Calculated properties

Crystal & System & Theory & Remark & Result \\
\hline
dissociation step [Bi(C6H4O2)(H2O)3]⁺ = [Bi(C6H4O2)(OH)(H2O)2] + H⁺ (aqueous) & ligand, in any protonation state: catecholate & ωB97M-V/SMD//B3LYP-D4 with 12 explicit outer waters & this method missed its lab check; the method's mean absolute error on like measurements is 1.6 log units & −log₁₀ Ka (T = 25 °C) 3.6; ΔrG° at 25 °C 20.3 kJ/mol \\
the aqueous equilibrium [Co(H3SiO4)(H2O)5]²⁺ ⇌ [Co(H3SiO4)(OH)(H2O)4]⁺ + H⁺ & ligand, in any protonation state: silicate & ωB97M-V/SMD//B3LYP-D4 with 12 explicit outer waters & this method missed its lab check; the method's mean absolute error on like measurements is 1.6 log units & −log₁₀ Ka (T = 25 °C) 4.9; ΔrG° at 25 °C 28.0 kJ/mol \\
conversion of aqueous [Pb(C2HO4)(H2O)2]⁺ and H2O into [Pb(C2O4)(H2O)3] and H⁺ & ligand, in any protonation state: oxalate & ωB97M-V/SMD//B3LYP-D4 with 12 explicit outer waters & this method missed its lab check; the method's mean absolute error on like measurements is 1.6 log units & −log₁₀ Ka (T = 25 °C) -0.9; ΔrG° at 25 °C -5.3 kJ/mol \\
aqueous equilibrium [Y(C2H7O7P2)(H2O)6]²⁺ + H2O ⇌ [Y(C2H6O7P2)(H2O)7]⁺ + H⁺ & ligand, in any protonation state: 1-hydroxyethane-1,1-diphosphonate & LC-ωPBE-D3(BJ)/SMD//B3LYP-D4 with no outer waters and a literature proton hydration energy & the same calculation in ωB97M-V/SMD missed its lab check; the method's mean absolute error on like measurements is 4.1 log units & −log₁₀ Ka (T = 25 °C) 0.4 \\